{"compound": "the aqueous cleavage of the Si-C bond of Si(OH)3-CH2CH2SiH3 (a cluster model of SiC or SiCO) by F⁻", "system": "3 further explicit waters, etchant at 1 mol/L, associative path", "method": "ωB97M-V/SMD//B3LYP-D4", "remark": "this method missed its lab check; the change with temperature is unreliable", "maximum Gibbs energy rise from the reactants or any minimum to a later transition state at 80 °C [kJ mol⁻¹]": 178.1, "log10(k_Eyring/s⁻¹) per bond at 80 °C with 1 mol/L etchant": -13.5}
{"compound": "intermediate of the gas-phase ligand exchange Ni(CH2CHCH2)Cp + AlH3 → NiHCp + AlH2(CH2CHCH2)", "system": "singlet state, old and new bonds both present", "method": "r2SCAN-D4//ωB97X-D3(BJ)", "remark": "not checked against measurements", "relative enthalpy ΔH at 298 K (isolated reactants taken as zero) [kJ mol⁻¹]": -102.2}
{"compound": "ZnTe", "space_group": "F-43m", "system": "90° Shockley partial, Burgers vector 1/6⟨112⟩, line along ⟨110⟩, glide plane (111), lowest core structure found, dipole array with cores 20 Å apart", "method": "dielectric-dependent r2SCAN hybrid on r2SCAN geometries", "remark": "not checked against measurements; the cell has little or no gap, so it may not be converged; an electronic state is unsure", "average line energy of the Te- and Zn-terminated dislocation cores, sum of core, elastic strain and fault terms [eV/Å]": 0.456}
{"compound": "low-density non-crystalline InGaZnO4 (mass density 5.53 g/cm³)", "system": "O atom (bonded to 1 In, 1 Ga and 1 Zn; 3.85 Å from the defect) at interstitial H (charge -1; as a hydroxyl; nearest metals Ga at 2.3 Å, Zn at 2.6 Å, In at 2.8 Å, In at 2.8 Å and Zn at 2.9 Å)", "method": "LAK on r2SCAN geometries", "remark": "such values missed their lab check; a learned potential made the glass; it may ionize in a larger cell; metals trap two of the electrons, and in HSE06 such forms are almost never as stable as charge +1; includes a lasting rearrangement of the glass", "¹⁷O quadrupole coupling constant (C_Q) [MHz]": 5.10}
{"compound": "V_OH defect (one H inside an O vacancy) in a-In-Ga-Zn-O with In:Ga:Zn = 1:3:2", "system": "site average, EF at the conduction-band edge, referenced to ½O2 and ½H2", "method": "HSE06 (relaxed in HSE06)", "remark": "a learned potential made the glass; not checked against measurements; some of its traps are shallow in r2SCAN, and may ionise in a larger cell", "E_form, charge state -1 [eV]": 4.44}
{"compound": "B-Nb2O5", "space_group": "C2/c, No. 15", "system": "carbon-on-oxygen substitution, 8f Wyckoff site, 2 Nb neighbours, mean distance 1.94 Å", "method": "r2SCAN with HSE06 band edges", "remark": "a charge may not be stable; an unsure finite-size correction; the host's gap is unsure", "(6+/+) transition level above the valence band [eV]": 3.11, "(6+/+) transition level below the conduction band [eV]": 0.95}
{"compound": "the reaction MoO2(NH)Cl2* → MoO2(HCl)NCl* on Mo/N-terminated β-Mo2N(001)", "method": "r2SCAN+rVV10//rev-vdW-DF2", "remark": "the same calculation in rev-vdW-DF2 missed its lab check; no saddle was found on the path; the top lies below the separated reactants or products", "E_max(proposed path) − E(adsorbed reactant) [eV]": 1.21}
{"compound": "β-Ga2O3", "space_group": "C2/m, No. 12", "system": "gallium monovacancy, charge +2, spin 3/2, on the Ga site with 4 O at a mean 1.84 Å, about C1 symmetry, nucleus: O with 3 Ga at 1.87 to 2.01 Å, 4.83 Å from the atom with the most spin, mean of 2 alike", "method": "r2SCAN on HSE06 geometries", "remark": "a lower, rearranged state exists; the state is in doubt; the ground state is unsure; in a test radical the isotropic part was over 25% off the all-electron value", "¹⁷O isotropic hyperfine coupling constant [MHz]": -22.4, "axial component of the ¹⁷O hyperfine tensor, (A∥ − A_iso)/2 [MHz]": -24.7}
{"compound": "amorphous SiBCN with 8% H (modelled as Si28B24N54C8H10)", "system": "one Ne atom, at one cell's bottleneck, in a ring of 8 Si, 3 B and 11 N atoms, centred 1.97 Å from the nearest atom of the undisturbed glass, closest contact Ne to H 2.06 Å", "method": "r2SCAN on r2SCAN+rVV10 geometries", "remark": "not checked against measurements; the glass is a bond-switching model", "percolation barrier for permeation through the glass, measured from the free gas [eV]": 0.48, "diffusion energy barrier ΔE_diff (top of the easiest pathway through the glass, with the lowest-energy site as zero) [eV]": 0.55}
{"compound": "Ru_Pt point defect in suspended monolayer 1T-PtS2", "method": "dielectric-dependent range-separated hybrid r2SCAN", "remark": "such values missed their lab check", "(+/0) donor level above the valence band [eV]": 0.50, "(+/0) donor level below the conduction band [eV]": 2.66, "vacuum-referenced (+1/0) charge transition level [eV]": -6.76, "(0/−) acceptor level above the valence band [eV]": 1.77, "(0/−) acceptor level below the conduction band [eV]": 1.39, "vacuum-referenced (0/-1) charge transition level [eV]": -5.49}
{"compound": "gas-phase reaction Si(NMe2)4 + H2S → Si(NMe2)3(SH) + HNMe2", "method": "PBE0-D3(BJ)", "remark": "not checked against measurements", "298 K reaction enthalpy [kJ mol⁻¹]": -3.0, "ΔS(298 K, 1 bar) for the reaction [J/(mol K)]": 41}
{"compound": "gaseous Se(NH2)2", "system": "name: diamidoselenium", "method": "binary-encounter-Bethe (BEB) theory on Hartree-Fock orbitals with an ωB97M-V threshold", "remark": "not checked against measurements", "electron-impact total ionization cross section (TICS) at 10 eV [Å²]": 0.271, "electron-impact total ionization cross section (TICS) at 12 eV [Å²]": 0.844, "electron-impact total ionization cross section (TICS) at 15 eV [Å²]": 2.02, "electron-impact total ionization cross section (TICS) at 20 eV [Å²]": 3.89, "electron-impact total ionization cross section (TICS) at 30 eV [Å²]": 6.58, "electron-impact total ionization cross section (TICS) at 50 eV [Å²]": 8.73}